Simulation summary

Task: estimate the DFT (r2SCAN) result for B4-type AlN with 8.33% of its cation sites occupied by In, columnar dopant ordering along the c axis (supercell of Al44In4N48, σ_ij = 0 for all components).
Answer: low-frequency dielectric constant for E ⊥ c, clamped cell 8.10 and static dielectric constant along c at fixed strain 9.51

Task: estimate the r²SCAN ΔSCF on r²SCAN+rVV10 geometries result for a surface O atom (bonded to 2 Al; 2.2 Å below the adsorbate-free surface's top heavy atom) beside reacted MoF6 (split into F5MoO (with O from the slab, with no bond to the surface) and F (on Al)) on non-crystalline Al2O3 carrying 7.2 OH per nm² of surface (surface coverage 0.90 nm⁻²) (remark: its lab check passed, but had no case like this; one small patch, and a learned potential made the glass; the surface is metastable, as it has a lower form; includes a rearrangement of the slab; other products may be lower).
Answer: O 1s binding energy (referenced to the vacuum level of the adsorbate-free surface, calibrated to one measured line) 535.47 eV, O 1s binding energy shift relative to the substrate peak -0.56 eV, initial-state component of the O 1s binding energy shift with respect to the substrate line -0.60 eV and final-state contribution to the O 1s core-level shift relative to the substrate peak 0.04 eV

Q: What does optB88-vdW//rev-vdW-DF2 give for the elementary step SiH4* → SiH3* + H* on O-covered Mo(110) with 10.7 preadsorbed O atoms per nm² (A = 1.12 nm²) (remark: the same calculation in rev-vdW-DF2 missed its lab check on clean surfaces' barriers; the layer has a lower arrangement that the search missed; any barrier to entering the layer is left out)?
A: The TS energy vs. gas-phase reactant is -0.17 eV.

Task: estimate the ωB97X-D3(BJ) result for the product complex (PC) for the ligand exchange WCl6(g) + Al(CH3)3(g) → W(CH3)Cl5(g) + Al(CH3)2Cl(g) (2S+1 = 1).
Answer: relative entropy at 298 K and 1 bar (vs. separated reactants) -160.9 J/(mol K), tungsten–hydrogen interatomic distance for the additional bond joining the reactants 2.43 angstrom, Mayer bond order of the additional W–H bond between the two reactants 0.12, chlorine–aluminum interatomic distance for the additional bond joining the reactants 2.46 angstrom, Mayer bond order of the additional Cl–Al bond between the two reactants 0.41 and net Hirshfeld charge on the first reactant moiety 0.01 e